Computed values

| compound | symmetry | theory | largest principal effective mass of holes [m₀] | energy separation between the highest and second-highest valence bands at the VBM k-point [eV] | closest approach in energy of the next band to the lowest conduction band in the vicinity of the CBM [eV] | smallest separation ΔE_min to the next band for near-edge hole states [eV] | absolute CBM offset between spin channels [eV] | magnitude of the exchange splitting of the valence band edge [eV] |
|---|---|---|---|---|---|---|---|---|
| Mg2CdAs2 | P3m1, #156 | r²SCAN+rVV10 | 1.24 | 0.14 | 0.91 | 0.04 | 0.00 | 0.00 |